First-principles data

crystal  symmetry  case  method  remark  result
gas-phase reaction Si(CH2Ph)F3 → SiF3 + CH2Ph  -  -  PBE0-D3(BJ)  -  bond dissociation enthalpy at 298 K 348.7 kJ/mol; reaction entropy at 298 K and 1 bar 178 J/(mol K)
Mo  Im-3m  Fe on Mo's site  DFT (PBEsol)  this method missed its lab check  change in formation energy at a hydrostatic volume change of -1.5% -96 meV; change in formation energy at a hydrostatic volume change of +1.5% 88 meV; change in formation energy at -2% biaxial strain in the (110) plane -156 meV; change in formation energy at +2% biaxial strain in the (110) plane 112 meV; change in formation energy at -1% strain under uniaxial stress along [100] -34 meV; change in formation energy at +1% strain under uniaxial stress along [100] 26 meV
beta-silicon nitride  -  P-O pair (P_Si–O_N), charge +1, spin 1/2, on the N site with 3 Si at a mean 1.73 Å, about Cs symmetry, nucleus: P with 3 N at 1.65 to 1.66 Å, part of the defect and with the most spin  PBEsol on HSE06 geometries  this charge is never the stable one; the isotropic part lacks core polarization; in a test radical the isotropic part was over 25% off the all-electron value  isotropic ³¹P hyperfine coupling a 1968 MHz; axial ³¹P hyperfine coupling b (A∥ = a + 2b) 154 MHz
diamond (carbon)  -  In substitutional, charge +1, 2 unpaired electrons  r2SCAN meta-GGA  rough, as its spin state depends on the k-points  on-site force constant of In (softest direction) 33.8 eV/Å²; on-site force constant of In (intermediate direction) 33.8 eV/Å²; on-site force constant of In (stiffest direction) 48.8 eV/Å²
gaseous B(CF3)2  -  name: bis(trifluoromethyl)boron  ωB97X-D3(BJ)  -  Hirshfeld charge on the B atom 0.17 e; Hirshfeld charge on each trifluoromethyl ligand -0.08 e; Hirshfeld spin population on the B atom 0.78; Hirshfeld spin population on each trifluoromethyl ligand 0.11
bare (110)-oriented tungsten surface  -  ordered monolayer of the phosphonic acid C11H25O3P (R-PO(OH)2 → RPO3H* + ½ H2, R = undecyl), 4.04 molecules per nm², 2 per cell  rev-vdW-DF2  this kind of calculation missed its lab check  monolayer thickness (from the uncoated surface's top atom to the molecules', not counting H) 13.7 Å
fluorine substituting for oxygen in amorphous indium gallium zinc oxide (In:Ga:Zn = 1:1:2)  -  at an O site originally bonded to Zn at 1.92 Å, Zn at 1.95 Å, In at 2.11 Å, Fermi level at the conduction band minimum, against ½F2 and ½O2  HSE06 (relaxed in HSE06)  a learned potential made the glass; not checked against measurements; one site in one model  formation energy (charge +1) -0.97 eV
gas-phase Br-loss channel [HfBr4]⁺ → [HfBr3]⁺ + Br  -  -  ωB97M-V//ωB97X-D3(BJ)  not checked against measurements  dissociation energy at 0 K 1.59 eV
single Cu atom adsorbed on monolayer WSe2  -  -  HSE06+D3(BJ)//r²SCAN+rVV10  the same calculation in r2SCAN+rVV10 missed its lab check on metal adatoms  adsorption energy from the free atom (negative if bound) -1.053 eV
amorphous InZnO_x (In/Zn = 1/3)  -  In atom (bonded to 5 O; 1.98 Å from the defect) at an O vacancy (charge +2; the missing O was bonded to 1 In and 3 Zn; nearest metals Zn at 1.7 Å, In at 2.0 Å, Zn at 2.6 Å, Zn at 3.1 Å and Zn at 3.2 Å)  HSE06 on r²SCAN geometries  such values missed their lab check, which had only other elements; a learned potential made the glass; the sign means little, as η is near 1  quadrupole coupling C_Q of ¹¹⁵In 65 MHz
nitrogen substituting for oxygen in amorphous indium gallium zinc oxide (In:Ga:Zn = 1:1:4)  -  at an O site originally bonded to Zn at 1.97 Å, Zn at 1.97 Å, In at 2.08 Å, In at 2.48 Å, Fermi level at the conduction band minimum, against ½N2 and ½O2  r2SCAN meta-GGA  a learned potential made the glass; not checked against measurements, and a related check on crystals missed; one site in one model  formation energy (charge +1) 5.09 eV; formation energy (charge -1) 4.13 eV
monoclinic hafnium oxide  -  H-Al pair (H_i–Al_Hf), net spin 1 μB at charge -1 and 0 μB at charge -2, in a metastable form at charge -2  DD-r²SCAN  one charge is never the lowest (negative U); depends on the cell's size  transition level above valence band (-1/-2) 6.33 eV; transition level below conduction band (-1/-2) 0.25 eV
amorphous SiO2 surface with an OH density of 4.1 nm⁻²  -  reaction O-[C3H9Si]* + ZrCl4 → O-ZrCl3* + [C3H9Si]Cl at a full inhibitor layer of (dimethylamino)trimethylsilane (bound by SiMe3(NMe2) + H* → SiC3H9* + C2H7N; 2.8 per nm²), less one molecule per cell,, 1.45 nm² cell  r²SCAN+rVV10  one patch of a glass that a learned potential made; the slab has a lower form  Bader charge of the reacting O atom at the transition state -1.57 e; Bader charge of the reacting Si atom at the transition state 2.84 e; Bader charge of the reacting Zr atom at the transition state 2.51 e; Bader charge of the reacting Cl atom at the transition state -0.65 e
polar o-Hf0.5Zr0.5O2 co-doped on the cation sublattice with In (3.12%) and Ta (3.12%)  -  stress-free, one quasi-random Hf15Zr15InTaO64 cell, uniform polarization reversal with oxygen crossing the cation planes, through Pbcm  DFT (PBEsol)  not checked against measurements  switching barrier 150.8 meV per formula unit; energy of the reversed state relative to the start, with the dopants left in place 0.2 meV per formula unit; spontaneous polarization (half the charge switched along c) 67.2 μC/cm²
F adsorbed on Ni/Si-terminated NiSi(111)  -  axes b < a < c, the most weakly bound atom of an adsorbed layer of 10.4 F atoms/nm² (8 per cell), with the others left on the surface, most stable site  rev-vdW-DF2  metastable, as a structure with a displaced host atom lies lower  vibrational frequency of F in the fixed host (lowest of three modes) 120 cm⁻¹; vibrational frequency of F in the fixed host (middle of three modes) 168 cm⁻¹; vibrational frequency of F in the fixed host (highest of three modes) 611 cm⁻¹
ZrO2 (polar orthorhombic, Pca2_1) co-doped with Y on 6.25% and Ti on 3.12% of cation sites, with charge-compensating vacancies on 1.56% of the O sublattice  -  stress-free, one quasi-random Zr29Y2TiO63 cell  HSE06 hybrid DFT  not checked against measurements  computed band gap (counting any defect levels) 4.52 eV
Si substituting for Mo at the coincidence interface of tetragonal MoSi2(110) with N-terminated wurtzite AlN(000-1)  -  one antisite atom per 0.71 nm², matched at 4:9 surface cells, rotated by 0.1°, AlN strained by -2.8% and -3.1%  r2SCAN meta-GGA  not checked against measurements; an idealized interface, with no sites tried inside the AlN; the conductor would break within itself first; the fracture surfaces are metastable  free-surface segregation energy from a substitutional site in bulk MoSi2 (negative if bound) (antisite atom on the MoSi2 fracture surface) -7.00 eV
gas-phase adduct of SiHCl3 with (CH3)2NNH2 preceding protonolysis to SiHCl2NHN(CH3)2 and HCl  -  singlet  ωB97M-V//ωB97X-D3(BJ)  not checked against measurements  enthalpy at 298 K relative to the separated reactants -28.9 kJ/mol
amorphous oxide with a metal composition of In:Ga:Zn = 2:2:1  -  O atom (bonded to 1 In and 2 Ga; 3.97 Å from the defect) at interstitial H (charge -1; as a hydroxyl; nearest metals Zn at 2.4 Å, Ga at 2.5 Å, In at 2.5 Å, In at 3.0 Å and Ga at 3.2 Å)  HSE06 on r²SCAN geometries  such values missed their lab check; a learned potential made the glass; it may ionize in a larger cell; metals trap two of the electrons, and in HSE06 such forms are almost never as stable as charge +1  quadrupole coupling C_Q of ¹⁷O 6.01 MHz
Al2O3 in non-crystalline form  -  reaction Al-O + H2S → Al-SH + H-O of one molecule with one Al-O bond, at one 1.77 Å bond picked for a low transition state, with the attacked Al bonded to 4 O, and the leaving O to 3 Al at angles of 91° and 138° to the bond  r²SCAN+rVV10  not checked against measurements; a learned potential made the glass; the search is unsure in glasses with a metal  energy of the molecule beside the bond before it reacts (relative to the free gas and the empty glass) 0.47 eV
bond scission of adsorbed CH2C(CH2)OH that gives CH2C(CH2)O* and H* on iridium (111)  -  -  RPBE//rev-vdW-DF2  -  activation barrier from the adsorbed reactant 0.58 eV
bare Cu(111) versus methylated amorphous SiO2 (a model of SiOCH), with 2.8 Si-CH3 and 1.4 OH per nm²  -  initial uptake of bis(ethylcyclopentadienyl)ruthenium after the inhibitor butanethiol (100 Pa; a layer with a one-molecule gap in each cell wherever it stays), precursor at 10 Pa  transition-state theory on optB88-vdW//r²SCAN+rVV10 (no better than guessing on published processes)  r2SCAN+rVV10 missed its lab check on sticking probabilities; first steps on ideal surfaces, not a film's selectivity; one patch of a glass that a learned potential made; the limits are for a further step that takes 1 s or no time; the slab may have a lower form; this approach missed its lab check on selectivity; uptake on Cu(111) may be too high; uptake on SiOCH may be too high  lower limit of log10 of the uptake rate on Cu(111) over that on SiOCH (150 °C) -7.6; upper limit of log10 of the uptake rate on Cu(111) over that on SiOCH (150 °C) -3.9
aqueous half-reaction [Ge(OH)3(H2O)2]⁺ + 2 H⁺ + 2 e⁻ ⇌ [Ge(OH)(H2O)3]⁺ + H2O  -  -  LC-ωPBE-D3(BJ)/SMD//B3LYP-D4 with no outer waters  the same calculation in ωB97M-V/SMD missed its lab check; the method's mean absolute error on like measurements is 0.44 V  standard reduction potential vs SHE -0.24 V
HexSH adsorbed on bare Cu2O(111)  -  coverage 0.81 per nm², intact  r²SCAN+rVV10  not checked against measurements  adsorption energy (negative if bound) -2.12 eV
P2O5-SiO2 glass with an atomic ratio Si:P of 8:1 (model composition Si32P4O74)  -  one NH3 molecule, at one cell's bottleneck, in a ring of 7 Si, 2 P and 9 O atoms, centred 2.32 Å from the nearest atom of the undisturbed glass, closest contact H to O 2.05 Å  r²SCAN+rVV10  the glass is a bond-switching model  length of the hop over the barrier 3.8 Å; largest net move of an atom of the glass in the hop over the barrier 0.9 Å; barrier of that single hop from its shallower side (at coarser settings) 0.36 eV; barrier of that single hop from its deeper side (at coarser settings) 0.45 eV
TiN(001)–amorphous HfO2–TiN(001) junction with O added at an areal density of 5.2 nm⁻²  -  N atom (bonded to 5 Ti at 2.07 to 2.18 Å; 2.7 Å from the defect's centre; in the electrode's outer plane) at Ti on Hf's site (2.6 Å into the amorphous HfO2 from the electrode's outer plane) in a stack  PBEsol ΔSCF on r²SCAN geometries  atoms' shifts narrowly missed their lab check; one small model of the interface; the stack has a lower, rebuilt form  core-level N 1s binding-energy shift (relative to the same atom without the defect) -0.06 eV; initial-state part of the N 1s shift (relative to the same atom without the defect) -0.04 eV; final-state (screening) part of the N 1s shift (relative to the same atom without the defect) -0.02 eV
am-InGaZnO4  -  In atom (bonded to 6 O; to 5 O without the defect; 3.20 Å from the defect) at interstitial H (charge -1; as a hydroxyl; nearest metals Ga at 2.4 Å, In at 2.5 Å, In at 2.7 Å, In at 2.9 Å and In at 3.1 Å)  r2SCAN meta-GGA  not checked against measurements; a learned potential made the glass; metals trap two of the electrons, and in HSE06 such forms are almost never as stable as charge +1; includes a lasting rearrangement of the glass; without the cell's charged background, about 0.2 eV higher per unit of positive charge; with the core hole its sign may differ  initial-state In 1s binding-energy shift (relative to its element's mean in the defect-free film) -0.02 eV; initial-state In 1s binding-energy shift (relative to the same atom without the defect) 0.15 eV
scandium trialuminide  Pm-3m, No. 221  freestanding NW (wire axis ∥ [100], D = 0.8 nm), 12 atoms per repeat, as Al9Sc3  RPBE on rescaled r²SCAN geometries  this method missed its lab check on elements' work functions  work function 3.70 eV
amorphous In-Ga-Zn oxide (In:Ga:Zn = 3:1:2)  -  O atom (bonded to 2 In and 1 Zn; 2.72 Å from the defect) at an O vacancy holding two H (charge 0; as two H on metals; the missing O was bonded to 2 In, 1 Ga and 1 Zn; nearest metals In at 2.1 Å, In at 2.1 Å, Ga at 2.3 Å, Zn at 2.8 Å and Ga at 3.3 Å)  HSE06 on r²SCAN geometries  such values missed their lab check; a learned potential made the glass; includes a lasting rearrangement of the glass  quadrupole coupling C_Q of ¹⁷O 3.42 MHz
oxygen vacancy (V_O) close to the interface between amorphous HfO2 and amorphous In3GaZn2O8  -  6.6 Å into the amorphous In3GaZn2O8 from interface 2, at a site bonded to 1 Ga + 1 In + 1 Zn  HISS  one site in one model; shallow levels aren't counted; the defect moves or rebonds away from this site; a nearby site is lower; a lower state of another sort isn't counted; a lower structure may be missing  stable charge with the Fermi level at the VBM of amorphous In3GaZn2O8 2 e; stable charge with the Fermi level at the CBM of amorphous In3GaZn2O8 0.00 e
dissociation of an isolated SiFCl molecule into SiF and Cl⁻ upon capture of a free electron  -  -  r²SCAN-D4//ωB97X-D3(BJ)  not checked against measurements  thermochemical threshold energy at 0 K 1.08 eV
gaseous RuI3  -  name: ruthenium triiodide  binary-encounter-Bethe (BEB) theory on Hartree-Fock orbitals with an ωB97M-V threshold  not checked against measurements; Hartree-Fock's electronic state may differ from DFT's  electron-impact ionization rate coefficient (Maxwellian electrons, kT = 2 eV) 8.9e-16 m³/s; electron-impact ionization rate coefficient (Maxwellian electrons, kT = 3 eV) 6.6e-15 m³/s; electron-impact ionization rate coefficient (Maxwellian electrons, kT = 5 eV) 3.8e-14 m³/s; electron-impact ionization rate coefficient (Maxwellian electrons, kT = 10 eV) 1.7e-13 m³/s